DFT results

r²SCAN predicts that rhombohedral Ti2NiRhSb2 [R3m, no. 160] has an E_form of -0.72 eV per atom.

r²SCAN predicts that tetragonal Zr4NiAg [P4/mcc, no. 124] has an unscreened free-carrier plasma energy ħω_p of 2.55 eV, a smallest principal Drude plasma energy ħω_p of 2.29 eV, a lowest bulk plasmon energy of 15.62 eV, a −ε1/ε2 at 633 nm of 0.56, an absorptance averaged over the solar spectrum in the opaque limit of 35 % and a visible light transmission (VLT) through a 10 nm film of 27 %.

r²SCAN predicts that hexagonal Sc3Ru3Ge2P [P-62m, no. 189] has a Vzz at the Sc nucleus of 0.48 ×10²¹ V/m², a scandium electric field gradient (EFG) asymmetry parameter of 0.87, an abs(CQ) for Sc of 2.58 MHz, a frequency of the uppermost Sc NQR line of 0.507 MHz, a Vzz at the Ru nucleus of 7.16 ×10²¹ V/m² and a ruthenium electric field gradient (EFG) asymmetry parameter of 0.46.

r2SCAN shifted to the HSE06 gap + SOC predicts that tetragonal Bi2Cu2ZrO4Se2 [I4/mmm, no. 139] has an ordinary-ray index of refraction at a wavelength of 589 nm of 3.24 and an index of refraction for c-polarized light (589 nm) of 4.06.

r²SCAN gives La4AgC [C2/c] a Re(ε) at 633 nm of -3.3 and an absorptive part ε2 of the complex permittivity for 633 nm light of 14.

r2SCAN+rVV10 predicts that monoclinic C4H4CdN6S4 [C2/c, no. 15] has an electron density-of-states effective mass of 3.3 mₑ, a NC (300 K) of 1.5e+20 cm⁻³, an energy offset of the second conduction band from the first of 0.13 eV, a hole effective mass mp* of 5.1 mₑ, a hole density-of-states effective mass of 5.9 mₑ and an effective density of states in the valence band at 300 K of 3.6e+20 cm⁻³.

r²SCAN gives orthorhombic Ba2SbO5 [Pnma, no. 62] an average QTAIM atomic volume of Ba of 23.0 Å^3, an average QTAIM atomic volume of Sb of 8.9 Å^3 and an average QTAIM atomic volume of O of 14.3 Å^3.

r²SCAN predicts that Ba4Pd2Zn [Cm] has a ρλ figure of merit along the worst transport axis of 52.1 ×10⁻¹⁶ Ω m².